compound	system	functional	remark	difference in outward supercell dipole between the transition state and the starting surface (TS minus surface) [e Å]	outward supercell dipole with surface-bound products minus that of the starting surface [e Å]
a-SiO2 surface at a coverage of 4.1 F nm⁻²	etch step (*O)3SiF + CF2(g) → (*O)2SiF-CF2-*O (CF2 inserting into the Si-O back bond), initial Si coordination: F at 1.56, O at 1.61, O at 1.62, O at 1.64 Å, bond broken: 1.62 Å, lateral cell area 1.45 nm²	r²SCAN+rVV10	one patch of a glass that a learned potential made; one site of one small amorphous model; the surface is metastable, as it has a lower form	0.39	-0.15